{"compound": "(110) tetragonal VRh8 surface", "space_group": "#139", "system": "film thickness 11.3 Å", "method": "optB86b-vdW", "remark": "doubtful: it includes the strain energy of another functional's geometry", "surface energy [J/m²]": 2.7}
{"compound": "(110) tetragonal VMoFe2 surface", "space_group": "#123", "system": "film thickness 5.8 Å", "method": "DFT-PBEsol", "remark": "doubtful", "net spin moment [μB per atom]": 0.3}